monoclinic CsK<sub>3</sub>Mg<sub>2</sub>Pb<sub>2</sub> intermetallic [Pm] by r2SCAN → a 7.105 Å, cell length b 6.631 Å, length of lattice vector c 7.438 Å, conventional-cell β 104.1 degrees
orthorhombic Co<sub>2</sub>Si, Fe<sub>Si</sub> center, x_Fe = 25% by PBEsol → a 4.790 Å, cell length b 3.684 Å, length of lattice vector c 7.028 Å, ⟨d⟩ from the doped site to its 10 NNs 2.400 Å, lattice volume change on a per-atom basis 0.819 %
NbTi5O12 [C2/m] by r2SCAN → a 8.841 Å, cell length b 6.576 Å, length of lattice vector c 7.188 Å
orthorhombic Ca<sub>2</sub>YAu<sub>3</sub> intermetallic [Cmmm] by r2SCAN → a 5.071 Å, cell length b 15.39 Å, length of lattice vector c 3.580 Å
monoclinic calcium lanthanum tin nitride (CaLa<sub>2</sub>SnN) [P2/m] by r2SCAN → a 4.951 Å, cell length b 5.091 Å, length of lattice vector c 5.095 Å
thortveitite-type Mn<sub>2</sub>P<sub>2</sub>O<sub>7</sub> [C2/m], Au<sub>Mn</sub> center, substituted fraction x = 1/8 by r2SCAN (remark: not the ground state) → a 6.691 Å, cell length b 8.605 Å, length of lattice vector c 4.536 Å, ⟨d⟩ from the doped site to its 6 NNs 2.449 Å, lattice volume change on a per-atom basis 0.890 %
Sc2Ni5Cu5 [Pmmm], Hf substituting for Sc (next to 10 Cu and 8 Ni), 1 in 4 by r2SCAN → a 3.950 Å, cell length b 4.793 Å, length of lattice vector c 8.250 Å, ⟨d⟩ from the doped site to its 18 NNs 3.001 Å, lattice volume change on a per-atom basis 0.115 %
tetragonal Zr<sub>3</sub>GeO<sub>8</sub> [I-42m], As<sub>Ge</sub> center, substituted fraction x = 1/4 by HSE06 → a 5.012 Å, length of lattice vector c 10.46 Å, ⟨d⟩ from the doped site to its 4 NNs 1.848 Å, lattice volume change on a per-atom basis 0.546 %
trigonal BaMgAu<sub>2</sub>Al<sub>2</sub> intermetallic [P-3m1], La<sub>Ba</sub> center, substituted fraction x = 1/9 by r2SCAN → a 4.498 Å, length of lattice vector c 7.834 Å, ⟨d⟩ from the doped site to its 14 NNs 3.590 Å, lattice volume change on a per-atom basis -1.302 %
orthorhombic yttrium platinum selenide (Y<sub>5</sub>PtSe<sub>4</sub>) [Fmmm], S<sub>Se</sub> center (site 1 of 2), substituted fraction x = 1/12 by r2SCAN → a 5.724 Å, cell length b 5.726 Å, length of lattice vector c 29.34 Å, ⟨d⟩ from the doped site to its 6 NNs 2.873 Å, lattice volume change on a per-atom basis -0.753 %
rhombohedral lanthanum titanium oxide (LaTiO<sub>3</sub>) [R-3c], Cl<sub>O</sub> center, substituted fraction x = 1/18 by r2SCAN → a 5.673 Å, length of lattice vector c 13.73 Å, ⟨d⟩ from the doped site to its 2 NNs 2.445 Å, lattice volume change on a per-atom basis 4.408 %
stannite Cu2CdSiTe4 [I-42m], Ge substituting for Cu, 1 in 8 by r2SCAN → a 6.214 Å, length of lattice vector c 12.01 Å, ⟨d⟩ from the doped site to its 4 NNs 2.870 Å, lattice volume change on a per-atom basis 3.523 %
triclinic gold indium antimonide (Au<sub>5</sub>In<sub>6</sub>Sb<sub>4</sub>) [P1], Pb<sub>In</sub> center (site 5 of 6), substituted fraction x = 1/12 by PBEsol → a 4.669 Å, cell length b 8.102 Å, length of lattice vector c 10.58 Å, ⟨d⟩ from the doped site to its 10 NNs 3.186 Å, lattice volume change on a per-atom basis 0.871 %
tetragonal Li<sub>8</sub>N<sub>2</sub>Te [I4<sub>1</sub>md], Br<sub>Te</sub> center, substituted fraction x = 1/4 by r2SCAN → a 7.162 Å, length of lattice vector c 10.34 Å, ⟨d⟩ from the doped site to its 12 NNs 3.025 Å, lattice volume change on a per-atom basis 1.332 %
Au7GaSn2Sb2 [I4/mmm] by r2SCAN → a 4.101 Å, length of lattice vector c 32.39 Å
trigonal niobium sulfide (NbS) [P3m1], Bi<sub>Nb</sub> center, substituted fraction x = 1/18 by r2SCAN → a 3.329 Å, length of lattice vector c 3.356 Å, ⟨d⟩ from the doped site to its 6 NNs 2.709 Å, lattice volume change on a per-atom basis 3.072 %
hexagonal Ba<sub>2</sub>Zn<sub>2</sub>GeSn [P-6m2] by r2SCAN → a 4.565 Å, length of lattice vector c 9.882 Å, mass per unit volume 5.556 g/cc, average nearest-neighbor distance ⟨d<sub>NN</sub>⟩ 2.941 Å, mean Sn–neighbor distance (3 nearest neighbors) 2.636 Å
Au2In3 [P63/mmc] by r2SCAN → a 4.488 Å, length of lattice vector c 13.34 Å, mass per unit volume 10.54 g/cc, average nearest-neighbor distance ⟨d<sub>NN</sub>⟩ 2.811 Å, minimum interatomic distance 2.777 Å
tetragonal niobium boride (Nb<sub>3</sub>B<sub>2</sub>) [P4/mbm], Lu<sub>Nb</sub> center (6-fold site), x_Lu = 8.33% by r2SCAN → a 6.248 Å, length of lattice vector c 3.317 Å, ⟨d⟩ from the doped site to its 6 NNs 2.548 Å, lattice volume change on a per-atom basis 2.001 %
TiPtGa [P63/mmc], Ta substituting for Ti, 1 in 12 by r2SCAN → a 4.382 Å, length of lattice vector c 5.510 Å, ⟨d⟩ from the doped site to its 14 NNs 2.867 Å, lattice volume change on a per-atom basis 0.390 %
orthorhombic AlIn<sub>2</sub>BSb<sub>4</sub> [Pmm2], Ga<sub>B</sub> center, substituted fraction x = 1/4 by r2SCAN → a 4.345 Å, cell length b 8.720 Å, length of lattice vector c 6.263 Å, ⟨d⟩ from the doped site to its 4 NNs 2.713 Å, lattice volume change on a per-atom basis 2.374 %
KCNSe [P21/c], Na substituting for K, 1 in 8 by HSE06 → a 4.548 Å, cell length b 7.731 Å, length of lattice vector c 12.04 Å, ⟨d⟩ from the doped site to its 3 NNs 2.524 Å, lattice volume change on a per-atom basis -3.340 %
trigonal IrSn intermetallic [P-3m1], Lu<sub>Sn</sub> center, substituted fraction x = 1/18 by r2SCAN → a 3.993 Å, length of lattice vector c 5.650 Å, ⟨d⟩ from the doped site to its 6 NNs 2.823 Å, lattice volume change on a per-atom basis 0.475 %
tetragonal copper zinc tin sulfide (Cu<sub>2</sub>ZnSnS<sub>4</sub>) [I-42m], Be<sub>Zn</sub> center, substituted fraction x = 1/4 by r2SCAN → a 5.361 Å, length of lattice vector c 10.82 Å, ⟨d⟩ from the doped site to its 4 NNs 2.168 Å, lattice volume change on a per-atom basis -1.886 %